* permingeatite (Cu₃SbSe₄), (102) face: DFT (r2SCAN) surface energy per unit area 0.29 J/m^2